DFT results

| formula | case | method | remark | result |
|---|---|---|---|---|
| alpha-Al2O3 | Zn_Al, charge +1, spin 1, about C3 symmetry, nucleus: O with 3 Al at 1.85 to 1.96 Å and 1 Zn at 1.93 Å, 2.71 Å from the atom with the most spin, mean of 3 alike | HSE06 hybrid DFT | - | isotropic ¹⁷O hyperfine coupling a -9.58 MHz; axial ¹⁷O hyperfine coupling b (A∥ = a + 2b) -13.3 MHz; quadrupole coupling eQVzz/h of ¹⁷O -4.29 MHz; field-gradient asymmetry η 0.73; net spin on the atom (in its Voronoi cell) 0.152 electrons; net s spin on the atom (in its PAW sphere) 0.004 electrons |
| otherwise hydrogen-covered silicon (001)-(2×1) surface | reaction GeH4(g) → GeH3* + H* (dissociative adsorption) at the two atoms of one dimer (bare Si and bare Si), 2.36 nm² cell | HSE06-D3(BJ)//r2SCAN+rVV10 with a ωB97M-V cluster correction | not checked against measurements | adsorption energy before reaction (negative if bound) -0.38 eV; reaction energy (from the separated reactants to the product) -2.57 eV |
| interstitial O in amorphous Ga2O3 | at a site where it rests at charge 0 as a peroxide ion, with O bonded to Ga at 1.93 Å, Ga at 1.96 Å, and O bonded to Ga at 2.03 Å, Ga at 2.12 Å, Fermi level at the conduction band minimum, against ½O2 | HSE06 hybrid DFT | a learned potential made the glass; not checked against measurements, and a related check on crystals missed; a single hole may be bound too weakly; one site in one model; a lower form of another sort isn't counted | formation energy (charge -1) 0.08 eV |
| bare Ta(110) | reaction RuCp2 → Ru(C5H5)* + C5H5* (dissociative adsorption), 1.23 nm² cell | transition-state theory on RPBE//r2SCAN+rVV10 | r2SCAN+rVV10 missed its lab check on barriers; a higher saddle may lie on the way; the saddle covers only a later part of the step | log10 of the rate constant of crossing the barrier in s⁻¹ (from an intermediate, 100 °C) 10.4; log10 of the rate constant of crossing the barrier in s⁻¹ (from an intermediate, 200 °C) 11.0; log10 of the rate constant of crossing the barrier in s⁻¹ (from an intermediate, 300 °C) 11.4; log10 of the rate constant of crossing the barrier in s⁻¹ (from an intermediate, 400 °C) 11.7 |